First-principles data

| Compound | System | Theory | Remark | Result |
|---|---|---|---|---|
| HfH(NH<sub>2</sub>)Cl(ads) → Hf(NH<sub>2</sub>)Cl(ads) + H(ads) on HfN(100) with mixed Hf/N termination | - | RPBE//rev-vdW-DF2 | - | activation barrier from the adsorbed reactant 0.70 eV |
| SiH<sub>2</sub>I<sub>2</sub>(ads) → SiHI<sub>2</sub>(ads) + H(ads) on Si-terminated TaSi<sub>2</sub>(10-12), CH<sub>3</sub>O-precovered at 7.9 nm⁻² | simulation cell of 1.53 nm² in the surface plane | rev-vdW-DF2 | this method missed its lab check on clean surfaces' barriers; the surface itself rearranges; the layer rearranges into a lower form than its reference; an adsorbed state may be short-lived; it may split as it lands; the layer has a lower arrangement that the search missed; counts from the reactant's rearranged layer; the top may be too high, as its layer is in a higher form than the reactant's; the search may have missed a lower arrangement of the layer; may include a further rebuilding of the surface | activation barrier from the adsorbed reactant 1.47 eV |
| reaction Ti(CH<sub>3</sub>CH(CH<sub>3</sub>)O)4* → Ti(CH<sub>3</sub>CH(CH<sub>3</sub>)O)3* + CH<sub>3</sub>CH(CH<sub>3</sub>)O* on Si-terminated C54-TiSi<sub>2</sub>(111) precovered with 7.7 Cl per nm² | simulation cell of 1.82 nm² in the surface plane | RPBE//rev-vdW-DF2 | the surface itself rearranges; an adsorbed state may be short-lived; the layer rearranges into a higher form than its reference, and a lower one may exist; may include a further rebuilding of the surface; the reactant is unbound in this method, so this means little | activation barrier from the adsorbed reactant 3.44 eV |
| CH<sub>3</sub>C(CH)CH(ads) → CH<sub>3</sub>C(C)CH(ads) + H(ads) on Al/Cu-terminated θ-CuAl<sub>2</sub>(101) | - | r2SCAN+rVV10//rev-vdW-DF2 | the same calculation in rev-vdW-DF2 missed its lab check; the surface itself rearranges | activation barrier from the adsorbed reactant 1.18 eV |
| the reaction Si2Cl6* → 2 SiCl3* on Si-terminated tetragonal MoSi2(112) precovered with 12.1 F per nm² | 1.24 nm² cell | r2SCAN+rVV10//rev-vdW-DF2 | the same calculation in rev-vdW-DF2 missed its lab check on clean surfaces' barriers; the surface itself rearranges; may include a further rebuilding of the surface; only an estimate, as no saddle converged | activation barrier from the adsorbed reactant 3.06 eV; energy of the transition state relative to the gas-phase reactant 2.35 eV |
| CH<sub>3</sub>OH* → CH<sub>3</sub>O* + H* on Ir(100) | - | rev-vdW-DF2 | this method missed its lab check | activation barrier from the adsorbed reactant 0.49 eV; energy of the transition state relative to the gas-phase reactant -0.26 eV |
| reaction Ni(tmeda)Cl2* → NiCl2* + tmeda* on Ni/Si-terminated NiSi(111) precovered with 7.8 Ni per nm² | 1.54 nm² cell, tmeda: tetramethylethylenediamine | RPBE//rev-vdW-DF2 | an adsorbed state may be short-lived; it may split as it lands; the path may rise further; only an estimate, as no saddle converged; may be bound too weakly, as this method favours another spin | activation barrier from the adsorbed reactant 0.43 eV |
| the reaction RuH2(PF3)* → RuH(PF3)* + H* on Al/Ru-terminated RuAl(110) | - | RPBE//rev-vdW-DF2 | a ligand is bound by another atom than usual | activation barrier from the adsorbed reactant 0.10 eV |
| decomposition of adsorbed SiI<sub>2</sub>(CH<sub>3</sub>)<sub>2</sub> to adsorbed SiI<sub>2</sub>CH<sub>3</sub> and adsorbed CH<sub>3</sub> on the Cu(111) surface | - | RPBE//rev-vdW-DF2 | the path may rise further; only an estimate, as no saddle converged; further bonds break past the saddle; the reactant is unbound in this method, so this means little; the top lies below the separated reactants or products | activation barrier from the adsorbed reactant 0.65 eV |
| the reaction SiHCl3* → SiCl3* + H* on Co/Si-terminated CoSi(100) precovered with 1.3 iPr-amd per nm² | 1.56 nm² cell, iPr-amd: N,N'-diisopropylacetamidinate | RPBE//rev-vdW-DF2 | the reactant is unbound in this method, so this means little | activation barrier from the adsorbed reactant 0.58 eV |
| TaI<sub>5</sub>* → TaI<sub>4</sub>* + I* on H-precovered, Al-terminated Al<sub>3</sub>Ta(110) (17.2 H/nm²) | simulation cell of 1.4 nm² in the surface plane | optB88-vdW//rev-vdW-DF2 | the same calculation in rev-vdW-DF2 missed its lab check on clean surfaces' barriers; the surface itself rearranges; it may split as it lands; the search may have missed a lower arrangement of the layer; may include a further rebuilding of the surface | activation barrier from the adsorbed reactant 0.04 eV |
| Ru(cymene)(chd)* → Ru(cyclo[C(CH(CH<sub>2</sub>)(CH<sub>3</sub>))CHCHC(CH<sub>3</sub>)CHCH])(chd)* + H* on Ru(10-15) with 5.9 NH/nm² preadsorbed | 1.69 nm² cell, chd: 1,3-cyclohexadiene, cymene: p-cymene | RPBE//rev-vdW-DF2 | the layer rearranges into a higher form than its reference, and a lower one may exist; an adsorbate's ring lies on the surface, and has nearly left its metal; an adsorbed state may be short-lived; the search may have missed a lower arrangement of the layer; a lower path, on which other bonds change too, may exist; the reactant is unbound in this method, so this means little | activation barrier from the adsorbed reactant 1.19 eV |
| the reaction Mo(C6H6)* → Mo* + C6H6* on Mo(321) precovered with 16.2 O per nm² | 1.11 nm² cell | RPBE//rev-vdW-DF2 | an adsorbed state may be short-lived; the surface itself rearranges; the layer rearranges into a higher form than its reference, and a lower one may exist; a lower path may have been missed; only an estimate, as no saddle converged; the top lies below the separated reactants or products | activation barrier from the adsorbed reactant 1.40 eV |
| SiI<sub>2</sub>CH<sub>2</sub>CHCH<sub>2</sub>(ads) → SiICH<sub>2</sub>CHCH<sub>2</sub>(ads) + I(ads) on CoSi<sub>2</sub>(110) with mixed Co/Si termination | - | r2SCAN+rVV10//rev-vdW-DF2 | the same calculation in rev-vdW-DF2 missed its lab check | activation barrier from the adsorbed reactant 0.09 eV |
| the reaction AlH2F* → AlH2* + F* on Al-terminated NiAl(100) | - | optB88-vdW//rev-vdW-DF2 | the same calculation in rev-vdW-DF2 missed its lab check | activation barrier from the adsorbed reactant 0.37 eV; energy of the transition state relative to the gas-phase reactant -2.19 eV |
| SiH<sub>2</sub>Cl<sub>2</sub>* → SiHCl<sub>2</sub>* + H* step on Si-terminated t-WSi<sub>2</sub>(112) at a N(CH<sub>3</sub>)<sub>2</sub> precoverage of 4.0 nm⁻² | simulation cell of 1.24 nm² in the surface plane | rev-vdW-DF2 | this method missed its lab check on clean surfaces' barriers; the barrier may be too high, as the path starts above the reactants' lowest state | activation barrier from the adsorbed reactant 0.89 eV; reverse activation barrier from the separately adsorbed products 1.47 eV; energy of the transition state relative to the gas-phase reactant 0.57 eV |
| the reaction Rh(C2H4)2(acac)* → Rh(CH3C(O)CHC(CH2)O)(C2H4)2* + H* on Rh(100) | acac: acetylacetonate | optB88-vdW//rev-vdW-DF2 | the same calculation in rev-vdW-DF2 missed its lab check | activation barrier from the adsorbed reactant 0.63 eV; energy of the transition state relative to the gas-phase reactant -2.34 eV |
| the reaction Ni(CH2CHCH2)(Cp)* → Ni(CH2CCH2)(Cp)* + H* on Si-terminated NiSi2(111) precovered with 5.2 H per nm² | 1.15 nm² cell | r2SCAN+rVV10//rev-vdW-DF2 | the same calculation in rev-vdW-DF2 missed its lab check on clean surfaces' barriers; the saddle is mainly another motion than the bond's breaking | activation barrier from the adsorbed reactant 1.50 eV; energy of the transition state relative to the gas-phase reactant -0.26 eV |
| Al(CH<sub>3</sub>CH(CH<sub>2</sub>)CH<sub>3</sub>)I* → Al(CH<sub>3</sub>CH(CH<sub>2</sub>)CH<sub>3</sub>)* + I* on the Al-terminated D0_23-ZrAl<sub>3</sub>(110) surface | - | r2SCAN+rVV10//rev-vdW-DF2 | the same calculation in rev-vdW-DF2 missed its lab check | activation barrier from the adsorbed reactant 0.03 eV |
| CH<sub>3</sub>C(CH)(CH<sub>2</sub>)NH<sub>2</sub>* → CH<sub>3</sub>C(C)(CH<sub>2</sub>)NH<sub>2</sub>* + H* on Pt(111) | - | RPBE//rev-vdW-DF2 | - | activation barrier from the adsorbed reactant 0.83 eV |
| the reaction Cu(hfac)* → Cu(CF3C(O)CC(CF3)O)* + H* on Al/Cu-terminated η2-CuAl(001) (axes b < c < a) | hfac: hexafluoroacetylacetonate | optB88-vdW//rev-vdW-DF2 | the same calculation in rev-vdW-DF2 missed its lab check; the barrier may be too low, as DFT didn't follow the whole path; a much lower path may exist | activation barrier from the adsorbed reactant 1.77 eV |
| reaction Pt(CH3)3(Cp)* → Pt(CH3)3* + (Cp)* on Si-terminated PtSi(011) (axes b < a < c) precovered with 5.7 Cl per nm² | simulation cell of 1.58 nm² in the surface plane | RPBE//rev-vdW-DF2 | the surface itself rearranges; the layer rearranges into a higher form than its reference, and a lower one may exist; DFT didn't follow the whole path; the reactant is unbound in this method, so this means little | activation barrier from the adsorbed reactant 2.03 eV |
| Cp abstraction from adsorbed AlCpCl2, giving adsorbed AlCl2 and adsorbed Cp, on Al/Rh-terminated RhAl(110) | - | optB88-vdW//rev-vdW-DF2 | the same calculation in rev-vdW-DF2 missed its lab check; an adsorbate's ring lies on the surface, and has nearly left its metal | activation barrier from the adsorbed reactant 0.24 eV |
| the reaction Al(CH3CH(CH2)CH3)(CH2CHCH2)* → Al(CH2CHCH2)* + CH3CH(CH2)CH3* on Al-terminated Ni2Al3(10-11) | - | r2SCAN+rVV10//rev-vdW-DF2 | the same calculation in rev-vdW-DF2 missed its lab check | activation barrier from the adsorbed reactant 0.87 eV |